Simulation summary

crystal  system  theory  remark  result
gas-phase dissociation SnH2Ph → SnH2 + Ph  -  CCSD(T)//ωB97X-D3(BJ)  not checked against measurements  dissociation energy at 0 K 2.19 eV
the gas-phase reaction Al(CH3CH(CH2)CH3)2(dmap) → Al(CH3CH(CH2)CH3)(dmap) + CH3CH(CH2)CH3  dmap: 1-dimethylamino-2-propoxide  a collision-limit estimate on ωB97M-V//PBE0-D3(BJ) with Lindemann falloff  not checked against measurements  log10 of an upper bound on the rate constant in s⁻¹ at 300 °C, in 100 Pa of N2 -11.9
AlFI3 adsorbed on Al-terminated Al3Ta(110)  -  RPBE//rev-vdW-DF2  the same calculation in rev-vdW-DF2 missed its lab check; an adsorbate has partly split; some starts fell apart, so it may be short-lived  ΔEf [Al(s), HF(g), HI(g), H2(g) reference] -5.18 eV
amorphous In-Ga-Zn-O (In:Ga:Zn = 1:3:2)  O atom (bonded to 2 Ga and 1 Zn; 3.39 Å from the defect) at interstitial H (charge -1; as H on metal; nearest metals Zn at 1.6 Å, In at 2.1 Å, Ga at 2.4 Å, Ga at 3.1 Å and Ga at 3.2 Å)  HSE06 on r2SCAN geometries  such values missed their lab check; a learned potential made the glass; usually not the lowest form at this charge; includes a lasting rearrangement of the glass  ¹⁷O C_Q 5.96 MHz
non-crystalline sp² BN  one Cl2 molecule, min.-energy site, 1 cell, d(center–nearest atom) = 3.2 Å in pristine glass, min. contact d(Cl···N) = 2.85 Å  r2SCAN on r2SCAN+rVV10 geometries  not checked against measurements; the glass is a bond-switching model; for the intact gas, which may also react with the glass  E_sol (vs. free gas, < 0 if bound) -0.29 eV
gas-phase dissociation GeH2(NCMe) → GeH2 + MeCN  NCMe: acetonitrile  ωB97M-V//ωB97X-D3(BJ)  not checked against measurements  dissociation energy at 0 K 0.63 eV
the gas-phase dissociative electron attachment e⁻ + TiCl2(NH2) → TiCl2 + NH2⁻  -  r2SCAN-D4//ωB97X-D3(BJ)  not checked against measurements  0 K thermochemical limit for the reaction 3.39 eV
amorphous solid MoSi2  amorphized by a melt-quench cycle  PBEsol  a learned potential made the glass  d_min(Mo–Mo) 2.72 Å; shortest Mo–Si distance 2.34 Å; d_min(Si–Si) 2.25 Å